- Ba$_{8}$AgGa$_{2}$ [#12]: r2SCAN+rVV10 average volume per atom 42.9 Å³ per atom
- RhPt3 [I4/mmm]: r2SCAN average volume per atom 15.1 Å³ per atom
- Mg$_{2}$NbN$_{3}$ [#15]: r2SCAN pressure coefficient of the highest zone-center phonon frequency 4.05 cm⁻¹ per GPa, Grüneisen parameter γ of the highest Γ-point mode 0.80, pressure-induced shift rate of the highest-frequency Raman peak 4.05 cm⁻¹ per GPa, min. mode Gruneisen parameter at Γ (wavenumbers over 50 cm⁻¹) 0.61, bulk modulus under hydrostatic pressure 157 GPa, maximum phonon frequency ω$_{max}$ at the Gamma point (no NAC) 795 cm^-1
- K$_{2}$Na$_{2}$NbW$_{3}$O$_{12}$ (001) surface [#25]: r2SCAN surface formation energy 0.97 J/m2
- Li$_{2}$MgCdP$_{2}$ [#115]: r2SCAN+rVV10 magnetic moment 0.00 μ_B/atom
- TaNb$_{4}$Sb$_{4}$ [#87]: r2SCAN, for its lowest face specific surface energy 0.75 J/m2, work function Φ 4.14 eV
- wurtzite ZnSe [P63mc]: r2SCAN+rVV10 ρ 5.32 g/cm3, energy relative to competing phases -490 meV atom⁻¹, crystal binding energy relative to isolated atoms 3.00 eV/atom [expt.: density = 5.26 g/cm³ (wurtzite, 300 K); ZnSe (phase not stated): cohesive energy = 125 kcal/mol (four-coordinate structure)]
- CaGeSe$_{2}$ [#6]: the study of doping limits (r2SCAN+rVV10, against HSE06's band edges) n-type doping limit (E$_{CBM}$ − E$_{F}$) 0.76 eV, p-type pinning energy relative to the VBM -0.39 eV, larger of the n-type and p-type doping limits 0.76 eV
- ZnPSeS$_{2}$ [#12]: r2SCAN ρ 3.60 g/cm3, energy relative to competing phases 14 meV atom⁻¹, crystal binding energy relative to isolated atoms 3.13 eV/atom
- SrAg$_{2}$GeTe$_{4}$ [#23]: r2SCAN+rVV10 average volume per atom 30.4 Å³ per atom
- Ni$_{5}$Al$_{6}$ (001) surface [#71], non-spin-polarized: r2SCAN work function 4.77 eV
- PdSbO4 [P21/c]: r2SCAN average volume per atom 11.7 Å³ per atom